At the r2SCAN+D3(BJ)-ATM level, neutral iridium on the titanium site in Ti2IrAl3 [P63/mmc] (36-atom supercell, referenced to the pure elements) shows an E_f of 0.22 eV.
At the PET-OMAD-S (machine-learned potential) level, a neutral vacant lead site (next to 1 S and 5 Se) in Pb7S2Se3Te2 [P-1] (28-atom supercell, referenced to the pure elements) shows an E_f of 1.61 eV.
According to TM, a neutral vacant zinc site (site 2 of 2) in ordered Hg0.6Zn0.4Se [Cm] (30-atom supercell, referenced to the pure elements) (remark: doubtful: it includes the strain energy of another functional's geometry) has an E_f of 2.46 eV.
According to WC, a neutral vacant aluminum site in Mg4AlNbO8 [F-43m] (56-atom supercell, referenced to the pure elements) (remark: doubtful: it includes the strain energy of another functional's geometry) has an E_f of 13.40 eV.
At the HSE06 hybrid DFT level, a neutral vacant nitrogen site (next to 1 Ga and 5 Sc) in ordered Sc0.75Ga0.25N [C2/m] (32-atom supercell, referenced to the pure elements) (remark: doubtful: it includes the strain energy of another functional's geometry) shows an E_f of 3.70 eV.
At the PET-OMat-S (machine-learned potential) level, neutral arsenic on the phosphorus site (next to 3 Ga and 1 In) in In5GaP2As4 [P3m1] (48-atom supercell, referenced to the pure elements) shows an E_f of -0.15 eV.
According to DFT-LDA, a neutral vacant molybdenum site in ZrV4Mo [F-43m] (24-atom supercell, referenced to the pure elements) (remark: doubtful: it includes the strain energy of another functional's geometry) has an E_f of 4.69 eV.
At the r2SCAN meta-GGA level, a neutral vacant tellurium site (site 2 of 2) in SrAl2Te4 [Cccm] (28-atom supercell, referenced to the pure elements) shows an E_f of 2.96 eV.
At the PET-OMat-S (machine-learned potential) level, a neutral Sb vacancy (site 3 of 3) in In4AsSb3 [Pm] (32-atom cell, from the pure elements) shows an E_f of 1.81 eV.
At the GGA-PBEsol level, a neutral vacant germanium site (next to 2 Ge and 2 Sn) in ordered Sn0.4Ge0.6 [I41] (Sn-rich environment, 30 atoms per supercell) shows an E_f of 1.42 eV.
According to DFT-LDA, neutral silicon on the nickel site in SrNi2Si2N [I4/mmm] (30-atom supercell, referenced to the pure elements) (remark: doubtful: it includes the strain energy of another functional's geometry) has an E_f of 1.05 eV.
At the HSE06 hybrid DFT level, a neutral vacant gold site in Cs2Au2SnS4 [Fddd] (36-atom supercell, referenced to the pure elements) (remark: doubtful: it includes the strain energy of another functional's geometry) shows an E_f of 1.94 eV.
At the GGA-PBEsol level, a neutral Ru-on-Al antisite (8-fold site) in Ru3PtAl4 [R-3m] (32-atom cell, from the pure elements) shows an E_f of 3.03 eV.
At the r2SCAN meta-GGA level, a neutral Pd-on-Ti antisite in Ti6IrPd [Pm-3] (32-atom cell, from the pure elements) shows an E_f of -0.93 eV.
At the WC level, a neutral vacant silver site (site 2 of 2) in LaAu10Ag2 [P-1] (26-atom supercell, referenced to the pure elements) (remark: doubtful: it includes the strain energy of another functional's geometry) shows an E_f of 1.18 eV.
At the MS-B86bl level, neutral palladium on the arsenic site in BaLaPd2As2 [P-3m1] (24-atom supercell, referenced to the pure elements) (remark: doubtful: it includes the strain energy of another functional's geometry) shows an E_f of 2.14 eV.
According to HSE06 hybrid DFT, a neutral vacant oxygen site (site 1 of 2) in Zr4O [R-3] (Zr-rich environment, 30 atoms per supercell) (remark: doubtful: it includes the strain energy of another functional's geometry) has an E_f of -0.15 eV.
According to MACE-MPA-0 (machine-learned potential), a neutral Si vacancy (6-fold site) in Hf2Ni2Si3 [P21/m] (28-atom cell, from the pure elements) has an E_f of 3.10 eV.
According to vdW-DF2, a neutral vacant lanthanum site in antiperovskite La3InO (40-atom supercell, referenced to the pure elements) (remark: doubtful: it includes the strain energy of another functional's geometry) has an E_f of 0.66 eV.
According to r2SCAN+D3(BJ), a neutral vacant tellurium site (site 3 of 4) in ordered Zr0.75Ti0.25Te2 [C2/m] (24-atom supercell, referenced to the pure elements) has an E_f of 3.10 eV.
At the PET-OMat-S+D3(BJ) (machine-learned potential) level, a neutral vacant silver site in RbLiAg2Br4 [I222] (32-atom supercell, referenced to the pure elements) shows an E_f of 0.40 eV.
At the DFT-LDA level, neutral bismuth on the lanthanum site in LaBiO2Te [I4mm] (25-atom supercell, referenced to the pure elements) (remark: doubtful: it includes the strain energy of another functional's geometry) shows an E_f of 5.26 eV.
According to MACE-MPA-0 (machine-learned potential), neutral barium on the strontium site in Ba3Sr2Ca [Cmmm] (24-atom supercell, referenced to the pure elements) has an E_f of -0.01 eV.
At the HSE06 hybrid DFT level, a neutral vacant tellurium site (next to 3 Ge) in Ge2Bi2S2Te3 [R3m] (36-atom supercell, referenced to the pure elements) (remark: doubtful: it includes the strain energy of another functional's geometry) shows an E_f of 2.45 eV.
At the r2SCAN+rVV10 level, a neutral vacant tellurium site (site 4 of 4) in Mg2Zn5Te7 [Imm2] (28-atom supercell, referenced to the pure elements) (remark: doubtful: it includes the strain energy of another functional's geometry) shows an E_f of 3.61 eV.
According to PET-OMat-S (machine-learned potential), neutral tantalum on the iridium site in TaIrCu4 [F-43m] (24-atom supercell, referenced to the pure elements) has an E_f of 1.48 eV.
At the r2SCAN meta-GGA level, a neutral O vacancy (site 2 of 3) in La6NO5 [C2/m] (36-atom cell, from the pure elements) shows an E_f of 6.89 eV.
According to GGA-PBEsol, a neutral vacant indium site in antiperovskite La3InN [Pm-3m] (40-atom supercell, referenced to the pure elements) (remark: doubtful) has an E_f of 3.30 eV.
According to MS-PBEl, a neutral nitrogen interstitial in ScCu4Al [F-43m] (24-atom supercell, referenced to the pure elements) (remark: doubtful: it includes the strain energy of another functional's geometry) has an E_f of 0.84 eV.
According to BLYP+D3, a neutral vacant tellurium site (site 3 of 9) in Bi2Sb4Te9 [P3m1] (45-atom supercell, referenced to the pure elements) (remark: doubtful: it includes the strain energy of another functional's geometry) has an E_f of 1.85 eV.
According to r2SCAN+rVV10, a neutral vacant titanium site (site 2 of 3) in Ti4CoCu3 [I4mm] (32-atom supercell, referenced to the pure elements) has an E_f of 2.64 eV.
According to optB88-vdW, a neutral Ru-on-Li antisite in LiSr2RuO6 [Fm-3m] (40-atom cell, from the pure elements) (remark: doubtful: it includes the strain energy of another functional's geometry) has an E_f of 0.73 eV.